First-principles data

V2SrO5 [Pmmn, orthorhombic] by r²SCAN → compression modulus 71 GPa
Sc2Sb [P4/nmm, tetragonal] by r²SCAN+rVV10 → compression modulus 79 GPa